Compound, Symmetry, Theory, Remark, Result
hexagonal ordered Ga0.5Al0.5Te, P-6m2, DFT-LDA, doubtful: the gap is so narrow that the bands may be inverted, mean electron effective mass 0.43 m_e
TiVCSi, P-3m1, rMS-RPBEl, -, formation energy -0.69 eV/atom
monoclinic Al2S2Te, C2/m, HSE06+D3(BJ), -, calculated band gap 0.90 eV
tetragonal Ba3Mg2Zn, P4/mmm, GGA-PBEsol, -, formation energy -0.09 eV/atom